DFT results

We ran DD-RSH-CAM on a Ta interstitial in ScAl7N8 (Cm) (chemically ordered alloy) and found that its distance from the Ta atom to its nearest neighbour, N (charge 0) is 2.05 Å.